First-principles data

* gas-phase dissociative ionization e⁻ + TeCl(OSiMe3) → TeCl⁺ + OSiMe3 + 2 e⁻: CCSD(T)//ωB97X-D3(BJ) (remark: not checked against measurements) thermochemical threshold energy at 0 K 11.80 eV
* the gas-phase dissociative ionization e⁻ + MnCp(CO)2(CNMe) → MnCp(CO)(CNMe) + CO⁺ + 2 e⁻, CNMe: methyl isocyanide: r2SCAN-D4//ωB97X-D3(BJ) (remark: the double hybrid and the other functionals disagree; a ground state's spin is unsure) thermochemical threshold energy at 0 K 16.19 eV